Computed values

| formula | case | method | remark | result |
|---|---|---|---|---|
| amorphous InGaZnO4 with 6.9 OH groups/nm² | surface O atom (bonded to H and Ga, and to In of the adsorbate; 0.4 Å below the adsorbate-free surface's top heavy atom) beside intact adsorbed InCp, coverage 0.86 per nm² | r²SCAN on r²SCAN+rVV10 geometries | one small patch, and a learned potential made the glass; the surface is metastable, as it has a lower form; partly dissociated, with a bond stretched by over 18% | Bader charge of O (ground state) -1.31 e; Bader charge of O (with the core hole, counting its charge) -0.83 e |
| hydroxyl-covered monoclinic HfO2(-111) with OH densities of 2.3 nm⁻² (terminal) and 2.3 nm⁻² (bridging) | O atom (bonded to C, and to Hf of the surface) of intact adsorbed benzaldehyde, coverage 0.76 per nm² | r²SCAN on r²SCAN+rVV10 geometries | - | Bader charge of O (ground state) -1.20 e; Bader charge of O (with the core hole, counting its charge) -0.73 e; adsorbate's gain of Bader electrons with the core hole (which overstates the charge transfer) 0.15 |